Simulation summary

Si(111), with one H on each top Si atom, etch step (*Si)GeCl3 + H(g) → *Si• + GeHCl3(g) (H• breaking the last Ge-Si back bond, from the Ge side), 1.15 nm² cell by HSE06-D3(BJ)//r2SCAN+rVV10 with a ωB97M-V cluster correction (remark: not checked against measurements) -> adsorption energy before reaction (negative if bound) 0.04 eV, ΔE_rxn (separated reactants → separated products) -0.36 eV
aqueous conversion of [TeO2(OH)4]²⁻ (octahedral, singlet) to [TeO3(OH)2]²⁻ (trigonal bipyramidal, singlet), any H2O consumed or released counted as liquid water by ωB97M-V/SMD//B3LYP-D4 with no outer waters (remark: not checked against measurements) -> change in standard Gibbs free energy at 25 °C 4.3 kJ/mol
amorphous SiO2 with 4.1 OH per nm², etch step (*O)3SiF + PF3(g) → (*O)2SiF2 + *OPF2 (PF3 breaking the Si-O back bond), at the Si that starts bonded to F at 1.58, O at 1.60, O at 1.61 and O at 1.63 Å, whose 1.63 Å bond breaks, 1.45 nm² cell by HSE06-D3(BJ)//r2SCAN+rVV10 (remark: r2SCAN+rVV10 missed its lab check on barriers; one patch of a glass that a learned potential made; one site of one small amorphous model; the reference surface relaxed to a lower form; the surface is metastable, as it has a lower form) -> Ea (from the adsorbed state) 2.17 eV, TS energy relative to isolated reactants 1.73 eV, reverse barrier 3.03 eV, overall energy barrier (largest rise from any state to a later one) 2.17 eV
gaseous GaCl(NMe2)2, name: chlorobis(dimethylamido)gallium by ωB97M-V//ωB97X-D3(BJ) (remark: not checked against measurements) -> adiabatic ionisation energy 7.81 eV, AEA 0.62 eV, VDE (anion) 1.96 eV
atomic hydrogen overlayer on the iridium (211) surface, supercell area of 1.09 nm² by RPBE//rev-vdW-DF2 -> ΔEf per adsorbate at 16.4 nm^-2 vs. H2(g), mean -0.37 eV, ΔEf per adsorbate at 20.1 nm^-2 vs. H2(g), mean -0.34 eV, ΔEf per adsorbate at 21.9 nm^-2 vs. H2(g), mean -0.33 eV, ΔEf per adsorbate at 23.8 nm^-2 vs. H2(g), mean -0.30 eV
reaction Ni(EtCp)* → Ni(cyclo[C(CHCH3)CHCHCHCH])* + H* on Ni/Si-terminated NiSi(111) by r2SCAN+rVV10//rev-vdW-DF2 (remark: the same calculation in rev-vdW-DF2 missed its lab check; the barrier may be too low, as DFT didn't follow the whole path) -> activation barrier relative to the adsorbed reactant 0.72 eV
Mo2N [I41/amd], Ta migration by the interstitial mechanism by r2SCAN -> tantalum Bader net charge in the minimum-energy state 1.35 e, magnetic moment of Ta in the lowest-energy state 0.0 μB, defect-induced volume change upon relaxation, lowest-energy state 26.0 Å3, d_min(Ta-N) in the lowest-energy configuration 2.07 Å
β-Si3N4(0001) with 6.0 NH2 and 6.0 NH per nm², N atom (in C4H12NSi; bonded to 2 C and Si; accepting an H bond from N) of the adsorbed product of the step N-H* + SiMe2(NMe2)2 → N-SiMe2(NMe2)* + HNMe2, coverage 0.67 per nm² by r2SCAN+rVV10 (remark: the product may have lower forms) -> nitrogen–carbon bond length 1.45 Å, nitrogen–silicon bond length 1.74 Å, H···A distance as acceptor A in N–H···A 2.31 Å, height along the surface normal, measured from the adsorbate-free slab's topmost heavy atom 2.3 Å
amorphous indium gallium zinc oxide with an atomic ratio of In:Ga:Zn = 2:1:2, Zn atom (bonded to 5 O at 1.94 to 2.24 Å), pristine structure from quench run 3 by LAK on r2SCAN geometries (remark: such values missed their lab check; a learned potential made the glass) -> ⁶⁷Zn quadrupole coupling constant (C_Q) -12.0 MHz
gaseous RhCp(NCMe), name: (acetonitrile)(cyclopentadienyl)rhodium by ωB97X-D3(BJ) -> shortest center-to-ligand Rh-C distance 2.216 Å, largest Rh–C separation between centre and ligand 2.327 Å, d(Rh–N) 2.055 Å, cyclopentadienyl–rhodium–nitrogen angle 145 degrees
gas-phase dissociative ionization e⁻ + SiMe → Si⁺ + CH3 + 2 e⁻ by ωB97M-V//ωB97X-D3(BJ) (remark: not checked against measurements) -> thermodynamic threshold (T = 0 K) 10.92 eV
reaction of adsorbed NH3 with adsorbed Cl to form adsorbed NH2 and HCl on silicon-terminated RhSi(011) (MnP-type structure with b < a < c) by harmonic transition-state theory on r2SCAN+rVV10//rev-vdW-DF2 (remark: the same calculation in rev-vdW-DF2 missed its lab check on barriers; a lower minimum lies just before the saddle) -> common logarithm of the rate constant of the forward reaction in s⁻¹ per site, at 200 °C and unit coverages 0.3, common logarithm of the rate constant of the forward reaction in s⁻¹ per site, at 300 °C and unit coverages 2.7, common logarithm of the rate constant of the forward reaction in s⁻¹ per site, at 400 °C and unit coverages 4.4
gaseous Al(C5Me5)Me2, name: dimethyl(pentamethylcyclopentadienyl)aluminium by ωB97M-V without VV10//ωB97X-D3(BJ) -> dipole moment 1.89 D
clean (0001) facet of Ru, reaction nPrCOOH → C4H7O2* + H* (by O-H scission; nPrCOOH = butanoic acid), surface cell area 1.01 nm² by r2SCAN+rVV10 -> dTS(O–H) of the bond cleaved in the reaction 1.30 Å, lower bound on the imaginary frequency of the transition state 1115 1/cm
amorphous MoO3 with 4.1 OH per nm² (a model of molybdenum's native oxide), reaction [C4H9O3P]H* + HfCl4 → [C4H9O3P]HfCl3* + HCl at a full inhibitor layer of butylphosphonic acid (bound by BuPO3H2 + OH* → PC4H10O3* + H2O; 3.4 per nm²), 1.46 nm² cell by ωB97M-V//r2SCAN+rVV10 (remark: not checked against measurements; a structure isn't fully relaxed; from a constrained structure, not a true saddle; one patch of a glass that a learned potential made) -> activation barrier relative to the adsorbed state 0.52 eV
Ga2O3 in the amorphous state, Ga atom (neighbours O at 1.91, 1.91, 1.93, 1.94 and 2.21 Å; nearest metal Ga at 2.96 Å; 3.76 Å from the defect) at an O vacancy (charge +1; the missing O was bonded to 3 Ga; nearest metals Ga at 1.6 Å, Ga at 1.9 Å, Ga at 2.3 Å, Ga at 3.0 Å and Ga at 3.7 Å) by LAK on r2SCAN geometries (remark: a learned potential made the glass; this form is never the stable one in HSE06) -> spin-up minus spin-down s-electron count in the atomic PAW sphere 0.003 electrons, on-site p spin magnetisation within the PAW radius 0.003 electrons, net spin of d character in the atom's projector augmented-wave sphere 0.001 electrons
AlCl(NCO)⁺ + Cl + 2e⁻ channel in electron ionization of gaseous AlCl2(NCO) by ωB97M-V//ωB97X-D3(BJ) (remark: not checked against measurements) -> thermodynamic threshold (T = 0 K) 12.68 eV
amorphous Ga-Zn oxide (Ga:Zn = 5:1), O atom (bonded to 3 Ga at 1.83 to 1.97 Å), defect-free, quenched sample 1 by r2SCAN (remark: such values missed their lab check; a learned potential made the glass) -> ¹⁷O quadrupole coupling constant (C_Q) 3.40 MHz, η (EFG) 0.41
wurtzite-type AlN with lutetium substituted on 50% of the cation sites, fully relaxed, single Al24Lu24N48 SQS by r2SCAN+rVV10 -> V per cation 26.06 Å3, lattice parameter ratio c/a 1.477, ⟨u⟩ 0.4058
ZnInGaO4 [R3m], Mg on In's site, ordered model, charge +1, no free-carrier scattering, 1e20 defects/cm³, averaged over directions by PBEsol (partly with r2SCAN force constants) + T-matrix and Boltzmann transport (remark: the same calculation in r2SCAN missed its lab check on dopants that give free carriers; the defect's scattering is probably a little low; the real, disordered material conducts heat much less well; probably a little high, from the phonon mesh) -> reduction in lattice thermal conductivity at 300 K 26 %, increase in thermal resistivity at 300 K 15 m K/kW
Br in place of one Ni atom in the top plane of the ferromagnetic Ni(111) surface, optimized geometry has Br off its nominal site by rev-vdW-DF2 (remark: this method missed its lab check on pure metals) -> ΔE_sub for μ(Br) = E(HBr gas) − ½ E(H2 gas) and μ(Ni) = E(FM solid Ni) -0.73 eV, segregation energy E_seg with respect to the same type of site at a depth of 4.0 Å (negative if this site is favoured) -3.39 eV
bilayer of α-In2Se3-type Ga2S3 (fourfold side up) on α-In2Se3-type Ga2S3 (fourfold side down) in AbBcA BcAaB stacking, anion positions in capital letters, lowest atomic plane first by optB86b-vdW (remark: not checked against measurements) -> E_VBM − E_vac (top side) -5.477 eV, conduction-band minimum (CBM) measured from the upper-surface vacuum level -3.883 eV
polar orthorhombic (Pca21) Hf0.5Zr0.5O2 with In on 12.5% of the cation sites and compensating vacancies on 3.12% of the O sites, stress-free, one quasi-random Hf14Zr14In4O62 cell, single domain, axis 1 the long one and 3 along the polarization as counted from fluorite by HSE06 (remark: not checked against measurements) -> piezoelectric tensor component d31 -3.8 pm/V, piezoelectric tensor component d32 -2.4 pm/V, piezoelectric tensor component d15 -2.0 pm/V, piezoelectric tensor component d24 6.9 pm/V
bare Cu(111), (cyclopentadienyl)tris(dimethylamido)hafnium adsorbed on a full inhibitor layer of pyrrole (bound by pyrrole → C4H4N* + ½ H2; 4.0 per nm²), less one molecule per cell,, 1.48 nm² cell by transition-state theory on r2SCAN+rVV10 (remark: not checked against measurements; with estimated vibrations) -> activation energy for molecular desorption from the Arrhenius equation at 250 °C 1.06 eV, log10 of the desorption prefactor of the molecularly adsorbed species in s⁻¹ at 250 °C 19.1, log10 k_des (k_des in s⁻¹) for desorption of the intact molecule at 150 °C 6.5, log10 k_des (k_des in s⁻¹) for desorption of the intact molecule at 250 °C 8.9, log10 k_des (k_des in s⁻¹) for desorption of the intact molecule at 350 °C 10.5
pair of neutral Fe and La atoms in vacuum, lowest state found, referenced to the free atoms by scalar-relativistic Hartree-Fock (remark: not checked against measurements) -> pair potential V(r) at r = 0.3 Å 8959.0 eV, pair potential V(r) at r = 0.35 Å 6021.6 eV, pair potential V(r) at r = 0.4 Å 4219.2 eV, pair potential V(r) at r = 0.45 Å 2985.8 eV, pair potential V(r) at r = 0.5 Å 2125.5 eV, pair potential V(r) at r = 0.6 Å 1152.3 eV
the reaction WCl5* → WCl4* + Cl* on Si-terminated tetragonal WSi2(112) by r2SCAN+rVV10//rev-vdW-DF2 (remark: the same calculation in rev-vdW-DF2 missed its lab check; a reactant or product has no intact minimum; further bonds break past the saddle) -> activation barrier relative to the adsorbed reactant 0.07 eV, TS energy vs. gas-phase reactant -3.12 eV
Dy2O3 [Ia-3], gallium substituting for dysprosium, substitutional site 8a, coordination number 6 with O ligands, mean bond length at the site 2.28 Å by r2SCAN with HSE06 band edges -> zero-phonon line (ZPL) for hole capture at q = -2 4.25 eV, relaxation energy for hole capture in charge state -2 1.43 eV, mean phonon energy ħω for hole capture at q = -2 40 meV, lower bound to the Huang-Rhys S factor for hole capture at a centre in charge state -2 36.2, classical energy barrier for hole capture by multiphonon emission at charge -2 1.39 eV, spectral width of the emission at T = 300 K (h⁺ capture, initial q = -2) 0.70 eV
an isolated pair of neutral Cr and Kr atoms, lowest electronic state found, spin-unrestricted by scalar-relativistic ωB97M-V (remark: unlike r2SCAN's) -> Nα − Nβ at R = 0.25 Å 0.00, Nα − Nβ at R = 1.8 Å 4, Nα − Nβ at R = 2 Å 4
C substituting for one Ta atom at a depth of 1.2 Å in Si-terminated TaSi2(10-12), optimized geometry has C off its nominal site by rev-vdW-DF2 (remark: this method missed its lab check on pure metals; metastable, as the impurity lies lower away from the site) -> C-on-Ta formation energy E_form (chemical potentials: gas-phase CH4 − 2 H2 for C, elemental solid for Ta) 4.61 eV
pair of neutral Mg and Cd atoms in vacuum, lowest state found, referenced to the free atoms by scalar-relativistic r2SCAN (remark: not checked against measurements) -> pair potential V(r) at r = 1.1 Å 66.17 eV, pair potential V(r) at r = 1.2 Å 43.33 eV, pair potential V(r) at r = 1.3 Å 29.10 eV, pair potential V(r) at r = 1.4 Å 20.06 eV, pair potential V(r) at r = 1.5 Å 14.17 eV, pair potential V(r) at r = 1.6 Å 10.21 eV
gaseous NbF3⁺, doublet, cation of: niobium trifluoride by ωB97X-D3(BJ) -> Hirshfeld charge of the niobium atom 1.40 e, Hirshfeld charge q(F) per atom -0.13 e, unpaired spin population on niobium from Hirshfeld analysis 0.96, Hirshfeld spin population on each F atom 0.01
monoclinic ZrO2 [P21/c], rhenium substituting for zirconium, net magnetization 2 μB (q = +1), 3 μB (q = 0) by r2SCAN (remark: a lower electronic state was found; the host also self-traps holes; such energies were too low in their lab check) -> vertical emission energy for radiative hole capture at charge state 0 1.13 eV, vertical absorption energy for exciting a valence band electron to the defect at charge +1 3.87 eV